r2SCAN molecular dynamics gives the recoil ejection of Si2HCl3 from the surface of initially clean Si(100)-p(2×2) (asymmetric dimers) with 6.8 HCl/nm² added (one run with Si2HCl3 recoiling as a unit at an initial 23.22 eV along the outward normal, bound to the surface by 2 Si–Si bonds, its Si starting 3.16 Å below the uppermost atom, 1.18 nm² supercell at 0 K) a maximum magnitude of the restoring force acting on the outgoing Si2HCl3 of 3.59 eV/Å, an upward displacement of the Si2HCl3 at maximum restoring force of 1.21 Å, a polar ejection angle θ of Si2HCl3 at the moment of escape of 1 deg, an E_trans,∥(Si2HCl3) on clearing the surface of 0.00 eV, a kinetic energy of the Si2HCl3 group about its centre of mass as it comes free of 0.26 eV and an E_kin of the slab at the instant the ejected Si2HCl3 clears the surface of 0.39 eV.